First-principles data

- NaZnAsO4(100) slab (I-4), t_film = 7.7 Å: DFT (LDA) electron affinity 4.44 eV
- Cu2SiS3(110) slab (Cmc2_1), t_film = 16.3 Å: DFT-r2SCAN electron affinity 4.06 eV